Calculated properties

A nanosheet of HfSnSe4 (uniaxial Δa/a0 = -2%, with a the shortest lattice vector) was studied in DFT-PBE, where its work function equals 5.73 eV. A sheet of Hf3Se5Te (-2.4% biaxial strain in its plane) was studied in DFT-PBE, where its work function equals 4.93 eV. A nanosheet of C was studied in DFT-PBEsol (remark: doubtful), where its work function equals 4.31 eV. Within DFT-PBEsol, a nanosheet of WMoTe4 is found to have a work function of 4.45 eV. A nanosheet of Nb3S5Se was studied in PW91 (remark: doubtful), where its work function equals 5.94 eV. Within PBE+rVV10L, a nanosheet of MoTaS2Te2 (remark: doubtful) is found to have a work function of 4.82 eV. Within PW91, a nanosheet of TaSe2 is found to have a work function of 5.55 eV. A sheet of ZrTe2 (on the lattice of TiTe2) was studied in WC, where its work function equals 4.57 eV. Within DFT-PBEsol, a sheet of HfNbMoS6 is found to have a work function of 5.51 eV. A nanosheet of PdTaNbS6 (biaxially strained in plane by +1%) was studied in DFT-PBEsol, where its work function equals 5.60 eV. Within DFT-PBEsol, a nanosheet of HfNbS4 (biaxially strained in plane by +2%) is found to have a work function of 5.55 eV. Within r²SCAN+SOC, a nanosheet of MoReS4 (biaxially strained in plane by -1.5%) is found to have a work function of 4.56 eV. Within DFT-PBEsol, a nanosheet of HfSnS2Se2 (uniaxial strain of -3% in the sheet plane, transverse to the shortest primitive vector) is found to have a work function of 5.82 eV. Within optB88-vdW, a nanosheet of MoSSe (remark: doubtful) is found to have a work function of 5.31 eV. A nanosheet of Cl was studied in DFT (LDA), where its work function equals 6.46 eV. A nanosheet of CoCrS2Br2 (biaxially strained in plane by -0.8%) was studied in DFT-PBEsol (remark: doubtful), where its work function equals 5.49 eV. A nanosheet of TiBr3 was studied in DFT (LDA), where its work function equals 5.00 eV. A nanosheet of SnGeBi4Se8 was studied in DFT-PBEsol (remark: doubtful: the k-mesh, or the interpolation on it, may be too coarse), where its work function equals 5.51 eV. Within DFT-PBE, a nanosheet of HfVSe2Te2 (uniaxial Δa/a0 = +2%, with a the shortest lattice vector) (remark: doubtful) is found to have a work function of 5.21 eV. A nanosheet of VSSe (fixed MoSSe cell) was studied in DFT-PBE (remark: doubtful), where its work function equals 5.75 eV. Within WC, a nanosheet of ZrSeTe (uniaxial strain of +1% in the sheet plane, transverse to the shortest primitive vector) (remark: doubtful) is found to have a work function of 4.89 eV. A nanosheet of WS2 was studied in LAK, where its work function equals 6.03 eV. A nanosheet of TaMoSe4 (uniaxial strain of +1.5% in the sheet plane, transverse to the shortest primitive vector) was studied in DFT-PBE, where its work function equals 5.42 eV. Within DFT-r2SCAN, a nanosheet of MoZrTaTe6 (remark: doubtful) is found to have a work function of 4.67 eV. A nanosheet of FeRhO4 was studied in rSCAN, where its work function equals 7.31 eV. A nanosheet of TiSnSSe3 was studied in WC+SOC (remark: doubtful), where its work function equals 5.82 eV. A nanosheet of HfSnSe2Te2 (biaxially strained in plane by +4.8%) was studied in DFT-PBE, where its work function equals 5.82 eV. Within DFT (LDA), a nanosheet of SnSeTe (remark: doubtful) is found to have a work function of 5.17 eV. Within HSEsol, a nanosheet of HfTe2 (fixed VTe2 cell) (remark: doubtful: this k-mesh is coarse for a metal) is found to have a work function of 4.59 eV. A nanosheet of HfMoSe2Te2 was studied in DFT-PBEsol (remark: doubtful), where its work function equals 5.03 eV. Within DFT-r2SCAN, a nanosheet of Re2S3Se (remark: doubtful) is found to have a work function of 4.44 eV. Within DFT-PBE, a nanosheet of HfZrSe2Te2 (uniaxial Δa/a0 = +3%, with a the shortest lattice vector) is found to have a work function of 4.96 eV.